DFT results

When TlAlTi6N2 in Fm-3m, No. 225 is calculated with GGA-PBEsol (remark: doubtful: it includes the strain energy of another functional's geometry), the enthalpy of mixing ΔH_mix from the Pm-3m end members Ti3TlN and Ti3AlN is 10.37 meV/atom.